Simulation summary

Crystal & Space group & System & Theory & Remark & Result & experimental value \\
\hline
B2 ZnY & Pm-3m & - & GGA-PBEsol & - & density of states N(E) averaged over approximately EF ± 0.2 eV 1.131 states/eV per atom; average Fermi velocity 3.028 10⁵ m/s & - \\
BiZn2CaSb & Pmmm & - & LAK & - & density of states N(E) averaged over approximately EF ± 0.2 eV 0.341 states/eV per atom & - \\
ZnSiN2 & R3m & (0001) biaxial strain, ε = +1.2% & GGA-PBEsol & - & a-axis lattice constant 3.095 Å; lattice parameter c 15.40 Å; D_calc 4.737 g/cc; mean nearest-neighbour distance 1.787 Å; shortest Zn nearest-neighbour distance 1.939 Å; longest center-to-vertex distance in the Zn coordination polyhedron 2.098 Å & - \\
BiSb3SeTe5 & Cm & (001) biaxial strain, ε = -1% & rev-vdW-DF2 & doubtful: it relaxed to a cell whose proportions differ from the given one's by over 8% & cell volume per atom 32 Å3/atom & - \\
ordered Hf0.5Zr0.5S2 & P2/m & (100) biaxial strain, ε = +1% & r2SCAN+rVV10 & doubtful & CBM effective mass 0.64 m_0 & - \\
VTiO3 & R3c & (10-10) biaxial strain, ε = +1% & r²SCAN & - & net spin moment 0.0 μB per atom & - \\
VHfN2 & P4/mmm & - & GGA-PBEsol & - & elastic constant C13 100.6 GPa; elastic constant C33 594.1 GPa; elastic constant C44 126.6 GPa; Voigt-Reuss-Hill Poisson ratio ν_VRH 0.245; longitudinal acoustic velocity (polycrystalline average) 6.863 km/s; aggregate shear-wave velocity VS 3.987 km/s & - \\
Cr3Mo3Si2 & R32 & - & GGA-PBEsol & - & cell volume per atom 13 Å3/atom & - \\
Fe2MgO4 & I41/amd & (100) biaxial strain, ε = +2.4% & GGA-PBEsol & - & net spin moment 0.0 μB per atom & unstrained Fe2MgO4 (spinel, Fd-3m): saturation moment per atom 0.157 μB (0 K) \\
MoWHf2N4 & P4mm & - & PET-OMat-S (machine-learned potential) & - & lowest zone-center optical phonon frequency (negative if imaginary) 71.07 cm^-1 & - \\
NiSnSe & P213 & -2% biaxial strain in the (111) plane & GGA-PBE & - & density of states N(E) averaged over approximately EF ± 0.4 eV 0.352 states/eV per atom; energy difference ΔE with respect to the unstrained lattice 7.697 meV per atom; ⟨σ∥⟩ (tension positive) -3.308 GPa & - \\
AlB5N3P3 & Amm2 & at 6 GPa & PBE+D3(BJ) & doubtful & density of states N(E) averaged over approximately EF ± 0.4 eV 0.125 states/eV per atom & - \\
Ge3C & P3m1 & - & GFN1-xTB (tight binding) & - & Debye temperature (elastic) 310.6 K & - \\
ZnMnO2 & P3m1 & - & rigid-ion Morse (force field) & not the ground state & elastic constant C44 29.73 GPa; Voigt-Reuss-Hill Poisson ratio ν_VRH 0.390; longitudinal acoustic velocity (polycrystalline average) 5.452 km/s; aggregate shear-wave velocity VS 2.313 km/s; Debye temperature (elastic) 333.7 K & - \\
ScYB2O6 & R-3 & - & LDA & - & hole effective mass mh* harmonically averaged over directions 1.507 m_0 & - \\
ordered Sn0.25Ge0.125Si0.625 & P3m1 & - & GGA-PBEsol & - & cell volume per atom 24 Å3/atom & - \\